At the r2SCAN+U shifted to the HSE06 gap level, Ni3(PO4)(P2O7) (P21/c) shows a refractive index at 589 nm (along b) of 1.20, a refractive index at 589 nm (nearly perpendicular to the bc plane) of 1.54 and a refractive index at 589 nm (at 5° from c) of 1.72.